First-principles data

Crystal	Space group	Method	Result
BaPbBr2F2	P4mm	HSE06	computed band gap 4.3 eV
MgPd2Ga	Cmcm	r²SCAN	CIE L* 79; a* (CIELAB colour) 9; b* value 21; chroma in the CIE L*a*b* colour space 23
Be$_2$LaRbF$_8$	R$\bar{3}$	r²SCAN	principal component of the electric field gradient at the rubidium site 3.04 ×10²¹ V/m²; EFG asymmetry parameter η at the Rb site 0.00; Rb NQCC (absolute value) 9.80 MHz; highest Rb NQR frequency 4.90 MHz; principal component of the electric field gradient at the lanthanum site -0.29 ×10²¹ V/m²; EFG asymmetry parameter η at the La site 0.00
Ca$_6$N$_3$Br$_2$Cl	P$\bar{3}$m1	r²SCAN	mean atomic volume 20 A^3/atom
IrRuNi$_2$	Cm	r²SCAN	mean atomic volume 12 A^3/atom
Al$_7$Cu$_5$Hf	Imm2	r²SCAN	d$_{NN}$(Cu–Al) 2.46 Å; smallest copper–copper separation d$_{min}$ 2.50 Å; d$_{NN}$(Hf–Al) 2.93 Å
TbBe3P3	R-3	r2SCAN shifted to the HSE06 gap	long-wavelength limit of the optical refractive index n$_∞$ 3.30; ε$_{inf}$ 10.9; index of refraction at 589 nm 4.31; long-wavelength refractive-index anisotropy 0.355; birefringence at a wavelength of 589 nm 0.742; direct-transition absorption onset at α = 1 × 10⁴ cm⁻¹ 1.68 eV
RhPt$_2$ZnO$_6$	Cmmm	r²SCAN	E$_f$ -0.9 eV per atom